Simulation summary

bare Cu(111), ordered monolayer of the sulfonic acid C6H6O3S (R-SO3H → RSO3* + ½ H2, R = phenyl), 3.64 molecules per nm², 1 per cell; rev-vdW-DF2 (remark: not checked against measurements); ΔE_rxn per molecule (vs uncoated surface + gas, negative if favourable) -1.12 eV; monolayer formation energy per unit area from the uncoated surface and the gas (negative if favourable) -4.1 eV/nm²; substrate work function before coating 5.07 eV
pristine (1̄11) facet of monoclinic-phase HfO₂, ordered monolayer of the thiol C12H23F3S (R-SH → RS* + H*, R = 12,12,12-trifluorododecyl, H* on a surface anion), surface density 2.29 molecules per nm², 1 in each cell; r²SCAN+rVV10 on rev-vdW-DF2 geometries (remark: not checked against measurements); ΔE_rxn per molecule (vs uncoated surface + gas, negative if favourable) -2.82 eV
bare α-Al2O3(0001), ordered monolayer of the carboxylic acid C9H18O2 (R-COOH → RCOO* + H*, R = octyl, H* on a surface anion), 5.11 molecules per nm², 1 per cell; BEEF-vdW on rev-vdW-DF2 geometries (remark: not checked against measurements); ΔE_rxn per molecule (vs uncoated surface + gas, negative if favourable) -2.38 eV
pristine (110) facet of W, ordered monolayer of the thiol C6H5F9S (R-SH → RS* + ½ H2, R = 1H,1H,2H,2H-perfluorohexyl), surface density 2.83 molecules per nm², 1 in each cell; r²SCAN+rVV10 on rev-vdW-DF2 geometries (remark: not checked against measurements); ΔE_rxn per molecule (vs uncoated surface + gas, negative if favourable) -3.08 eV; substrate work function before coating 5.03 eV